Computed values

ωB97M-V//r²SCAN+rVV10 with a CCSD(T) cluster correction run on H-passivated Si(110), reaction GaCl3(g) + H* → GaCl2* + HCl(g) (exchange with a surface group; the two bonds swap partners) at a surface Si atom, 1.25 nm² cell (remark: not checked against measurements; a higher saddle may lie on the way; other bonds change too) finished: activation barrier relative to the adsorbed state = 1.76 eV, saddle-point energy relative to the separated reactants = 1.18 eV, activation energy of the reverse reaction starting from the adsorbed products = 1.16 eV, energetic span δE, max(Ej − Ei) with state j after state i, desorption included = 1.76 eV
HSE06-D3(BJ)//r²SCAN+rVV10 run on H-terminated Si(001)-(2×1) except at the reaction site, reaction Br* + H* → HBr(g) (recombinative desorption) at the two atoms of one dimer (Ge-Br and Ge-H), 2.36 nm² cell (remark: r2SCAN+rVV10 missed its lab check on barriers; the saddle may be that of another motion) finished: barrier height = 2.01 eV, activation energy of the reverse reaction starting from the adsorbed products = 0.05 eV, energetic span δE, max(Ej − Ei) with state j after state i, desorption included = 2.42 eV
r²SCAN+rVV10 run on glassy Si3N4, reaction Si-N + H2S → Si-SH + H-N of one molecule with one Si-N bond, at one 1.74 Å bond picked as typical, with the attacked Si bonded to 4 N, and the leaving N to 3 Si at angles of 109° and 130° to the bond (remark: barely checked against measurements; a learned potential made the glass; other bonds change too; probably about 0.2 eV too low, to judge by coupled cluster on molecules; includes the molecule's move from another atom, where it may react more easily; the attacked bond doesn't fully break) finished: activation energy relative to the molecule's lowest-energy state next to the bond = 0.91 eV
r²SCAN+rVV10 run on glassy ZrO2, reaction Zr-O + H2 → Zr-H + H-O of one molecule with one Zr-O bond, at the bond with the lowest transition state found (remark: barely checked against measurements; a learned potential made the glass; probably about 0.2 eV too low, to judge by coupled cluster on molecules; the search is unsure in glasses with a metal; the attacked bond doesn't fully break; a higher saddle may lie on the way) finished: activation energy relative to the molecule's lowest-energy state next to the bond = 0.37 eV
ωB97M-V//r²SCAN+rVV10 with a CCSD(T) cluster correction run on α-cristobalite SiO2(101) with 4.9 single silanols per nm², reaction O-SiMe3* + N2O → O-SiMe2(OMe)* + N2 (oxidant's insertion; following O-H* + SiMe3(NMe2) → O-SiMe3* + HNMe2; the grafted Si is bonded to one O of the surface), 1.63 nm² cell (remark: not checked against measurements) finished: activation barrier relative to the adsorbed state = 2.77 eV, saddle-point energy relative to the separated reactants = 2.44 eV, activation energy of the reverse reaction starting from the adsorbed products = 6.23 eV, energetic span δE, max(Ej − Ei) with state j after state i, desorption included = 2.77 eV
ωB97M-V//r²SCAN+rVV10 run on hydroxylated α-Al2O3(0001) surface (15.3 bridging OH nm⁻²), reaction O-H* + Hf(OtBu)4 → O-Hf(OtBu)3* + tBuOH (first ligand exchange), 1.37 nm² cell (remark: r2SCAN+rVV10 missed its lab check on barriers; crowded by its periodic images) finished: activation barrier relative to the adsorbed state = 0.50 eV, saddle-point energy relative to the separated reactants = -1.53 eV, activation energy of the reverse reaction starting from the adsorbed products = 0.67 eV
rev-vdW-DF2 on r²SCAN+rVV10 geometries run on P-doped amorphous SiO2 (PSG) with eight Si atoms for every P atom (simulation cell Si32P4O74), reaction Si-O + H2 → Si-H + H-O of one molecule with one Si-O bond, at the bond with the lowest transition state found (remark: barely checked against measurements; the glass is a bond-switching model; probably about 0.2 eV too low, to judge by coupled cluster on molecules) finished: activation energy relative to the molecule's lowest-energy state next to the bond = 2.09 eV
ωB97M-V//r²SCAN+rVV10 run on hydroxylated monoclinic HfO2(-111), with 2.3 terminal OH and 2.3 bridging OH per nm², reaction O-MoCl4* + H2O → O-MoCl3(OH)* + HCl (co-reactant's ligand exchange; following O-H* + MoCl5 → O-MoCl4* + HCl; the grafted Mo is bonded to two O of the surface), 1.31 nm² cell (remark: r2SCAN+rVV10 missed its lab check on barriers; a higher saddle may lie on the way; the barrier may be largely the molecule's release from another site) finished: activation barrier relative to the adsorbed state = 2.09 eV, saddle-point energy relative to the separated reactants = 0.77 eV, activation energy of the reverse reaction starting from the adsorbed products = 0.63 eV
RPBE//r²SCAN+rVV10 run on clean a-InGaZnO4 slab, reaction H2O → OH* + H* (dissociative adsorption), 1.16 nm² cell (remark: r2SCAN+rVV10 missed its lab check on barriers; one patch of a glass that a learned potential made) finished: energy barrier relative to the adsorbed reactants = 0.08 eV, relative energy of the TS (separated reactants = 0) = -0.79 eV, Ea,rev = 0.10 eV
r²SCAN+rVV10 run on clean GaP(110), reaction Zn (adatom) + Ga (top layer) → Zn (top layer) + Ga (adatom) (an adatom's exchange into the top layer), 1.25 nm² cell (remark: not checked against measurements) finished: barrier height = 1.34 eV, backward barrier from an intermediate = 1.42 eV
r²SCAN+rVV10 run on hydrogen-terminated germanium (111) with one Ge-H bond per top-layer atom, etch step (*Ge)3GeH + HF(g) + H2O(g) → (*Ge)3GeF + H2(g) + H2O(g) (HF replacing H, with H2O as the proton's relay), 1.25 nm² cell (remark: this method missed its lab check on barriers) finished: activation barrier relative to the adsorbed reactants = 1.36 eV, relative TS energy (separated reactants = 0) = 0.65 eV, reverse barrier height measured from the adsorbed product state = 1.40 eV
r²SCAN+rVV10 run on monolayer MoS2, with one top S in 16 missing, etch step HF(g) → F (on 1 Mo) + H (on 2 Mo) (HF splitting its H-F bond, starting over Mo and S), 1.40 nm² cell (remark: not checked against measurements) finished: activation barrier relative to the adsorbed reactants = 0.50 eV, relative TS energy (separated reactants = 0) = 0.27 eV, Ea,rev = 0.41 eV
ωB97M-V//r²SCAN+rVV10 run on In0.5Ga0.5P(001) 2×2 surface under H coverage, reaction Zn(CH3)2(g) + H* → ZnCH3* + CH4(g) (exchange with a surface group; the molecule's C atom bonds to the surface group's H atom, and the rest of the molecule stays on the surface) at a surface P atom, one H on each dimer, 1.28 nm² cell (remark: not checked against measurements; one random arrangement of the alloy) finished: activation barrier relative to the adsorbed state = 1.26 eV, saddle-point energy relative to the separated reactants = 0.66 eV, activation energy of the reverse reaction starting from the adsorbed products = 1.86 eV, energetic span δE, max(Ej − Ei) with state j after state i, desorption included = 1.26 eV
RPBE//r²SCAN+rVV10 run on clean Si(001)-2×1 with one Ga atom just underneath the site, reaction PH3(g) → PH2* + H* (dissociative adsorption) at the two atoms of one dimer (bare Si and bare Si), 2.36 nm² cell (remark: r2SCAN+rVV10 missed its lab check on barriers; the adsorbed state is at another site) finished: activation barrier relative to the adsorbed state = 0.68 eV
RPBE//r²SCAN+rVV10 run on bare Ru(0001), reaction C2H3O2* + H2 → AcOH + H* at a full inhibitor layer of acetic acid (bound by AcOH → C2H3O2* + ½ H2; 7.6 per nm²), 1.57 nm² cell (remark: r2SCAN+rVV10 missed its lab check on layers' densities and losses; includes a rearrangement of the surface) finished: activation energy from the adsorbed state = 1.10 eV
optB88-vdW//r²SCAN+rVV10 run on bare Cu(111), reaction [C6H5N]H* + RuO4 → [C6H5N]ORuO2(OH)* at a full inhibitor layer of aniline (bound by aniline → C6H6N* + ½ H2; 5.4 per nm²), less one molecule per cell,, 1.48 nm² cell (remark: not checked against measurements; the adsorbed precursor is ionized, so this holds only at about one per cell) finished: activation energy from the adsorbed state = 0.91 eV
r²SCAN+rVV10 run on clean GaAs(001)-c(4×4)β, reaction H2S(g) → SH* + H* (dissociative adsorption) at the two atoms of one dimer (bare As and bare As), the dimer is the middle one of its block, 1.28 nm² cell (remark: this method missed its lab check on barriers) finished: activation barrier relative to the adsorbed state = 1.36 eV, saddle-point energy relative to the separated reactants = 1.14 eV, Ea,rev = 0.30 eV, energetic span δE, max(Ej − Ei) with state j after state i = 1.36 eV
ωB97M-V//r²SCAN+rVV10 run on amorphous Ta2O5 surface with an OH density of 4.7 nm⁻², reaction O-H* + HfCp2Cl2 → O-Hf(C5H5)2Cl* + HCl (HfCp2Cl2 = dichlorobis(cyclopentadienyl)hafnium), 1.27 nm² cell (remark: r2SCAN+rVV10 missed its lab check on barriers; one patch of a glass that a learned potential made; the slab has a lower form) finished: activation energy from the adsorbed state = 0.82 eV, ETS − E(separated reactants) = -0.78 eV
r²SCAN on r²SCAN+rVV10 geometries run on glassy Na2Si2O5, reaction Na-O + H2O → Na-OH + H-O of one molecule with one Na-O bond, at one 2.23 Å bond picked as typical, with the attacked Na bonded to 5 O, and the leaving O to 1 Si and 3 Na at angles of 97°, 97° and 134° to the bond (remark: barely checked against measurements; a learned potential made the glass; other bonds change too; probably about 0.2 eV too low, to judge by coupled cluster on molecules; the search is unsure in glasses with a metal; includes the molecule's move from another atom, where it may react more easily; the attacked bond doesn't fully break) finished: activation energy relative to the molecule's lowest-energy state next to the bond = 1.65 eV
r²SCAN+rVV10 run on Si-rich hydrogenated amorphous silicon nitride (a-SiN:H, 13 at.% H, Si52N56H16 supercell), reaction Si-N + NH3 → Si-NH2 + H-N of one molecule with one Si-N bond, at the bond with the lowest transition state found (remark: barely checked against measurements; the glass is a bond-switching model; probably about 0.2 eV too low, to judge by coupled cluster on molecules) finished: activation energy relative to the molecule's lowest-energy state next to the bond = 0.96 eV
HSE06-D3(BJ)//r²SCAN+rVV10 run on H/Ge(001)-(2×1), reaction Sn (second layer) + Ge (top layer) → Sn (top layer) + Ge (second layer) (direct exchange between the top two layers; the two bonded atoms swap places directly, with no adatom or vacancy to help), 2.56 nm² cell (remark: not checked against measurements) finished: barrier height = 2.89 eV, Ea,rev = 2.85 eV, energetic span δE, max(Ej − Ei) with state j after state i = 2.89 eV
HSE06-D3(BJ)//r²SCAN+rVV10 run on H-passivated Si0.75Ge0.25(001)-2×1, except at the reaction site, pseudomorphic to Si with −1.0% in-plane strain, reaction Cl* + H* → HCl(g) (recombinative desorption) at the two atoms of one dimer (Si-Cl and Ge-H), 2.36 nm² cell (remark: r2SCAN+rVV10 missed its lab check on barriers; no saddle was found; one random arrangement of the alloy) finished: barrier height = 2.62 eV
rev-vdW-DF2//r²SCAN+rVV10 run on GaN (10-10) surface, otherwise clean, reaction H2(g) + CH3* → H* + CH4(g) (exchange with a surface group; the molecule's H atom bonds to the surface group's C atom, and the rest of the molecule stays on the surface) at a surface Ga atom, a neighbouring N bears H, 1.32 nm² cell (remark: not checked against measurements) finished: activation barrier relative to the adsorbed state = 1.13 eV, saddle-point energy relative to the separated reactants = 1.02 eV, activation energy of the reverse reaction starting from the adsorbed products = 0.89 eV, energetic span δE, max(Ej − Ei) with state j after state i, desorption included = 1.13 eV
rev-vdW-DF2//r²SCAN+rVV10 run on hydroxylated anatase TiO2(001), with 4.7 terminal OH per nm², etch step *Ti + *OH + HF(g) + HF(g) → *Ti-F + HF(g) + H2O(g) (HF turning OH into H2O, with a second HF as the proton's relay), 1.28 nm² cell (remark: not checked against measurements) finished: activation barrier relative to the adsorbed state = 0.43 eV, transition-state energy vs. reactants at infinite separation = -0.77 eV